Q: What does DFT-PBE give for Mg2CdZnO4 (#156)?
A: The lowest optical phonon at the zone centre (negative if imaginary) is 53.25 cm⁻¹.

Task: estimate the EAM (force field) result for CoNiCu2Al6 (#156).
Answer: lowest optical phonon at the zone centre (negative if imaginary) 49.80 cm⁻¹

Task: estimate the PET-OMAD-S+D3(BJ) (machine-learned potential) result for YAgSe2 (#156).
Answer: lowest optical phonon at the zone centre (negative if imaginary) 70.33 cm⁻¹

Task: estimate the PET-OMat-S (machine-learned potential) result for Ga2Al3As5 (#8).
Answer: lowest optical phonon at the zone centre (negative if imaginary) 44.42 cm⁻¹

Q: What does SevenNet-l3i5 (machine-learned potential) give for WMoSi4 (#65)?
A: The lowest optical phonon at the zone centre (negative if imaginary) is 96.87 cm⁻¹.

Task: estimate the MACE-MPA-0 (machine-learned potential) result for Ge2NPO (#9).
Answer: lowest optical phonon at the zone centre (negative if imaginary) 88.18 cm⁻¹

Task: estimate the DFT-PBEsol result for YSc4N5 (#87).
Answer: lowest optical phonon at the zone centre (negative if imaginary) 198.4 cm⁻¹

Q: What does PET-OMat-S (machine-learned potential) give for Ga2Al3As3Sb2 (#160)?
A: The lowest optical phonon at the zone centre (negative if imaginary) is 38.27 cm⁻¹.